{"formula": "tetragonal AgF₅Li", "sg": "I4̄", "xc": "r²SCAN", "per-atom electron population of the occupied Ag(4d) states": 8.6, "occupied Ag 4d band centre relative to E_F [eV]": -5.06, "per-atom electron population of the occupied F(2p) states": 5.5, "occupied F 2p band centre relative to E_F [eV]": -2.65}
{"formula": "monoclinic ordered BaAu₃Ge₀.₅Si₀.₅", "sg": "C2/m", "xc": "r²SCAN", "per-atom electron population of the occupied Ba(5p) states": 6.0, "occupied Ba 5p band centre relative to E_F [eV]": -14.24, "per-atom electron population of the occupied Au(5d) states": 9.7, "occupied Au 5d band centre relative to E_F [eV]": -4.90, "per-atom electron population of the occupied Ge(4s) states": 1.6, "occupied Ge 4s band centre relative to E_F [eV]": -9.21}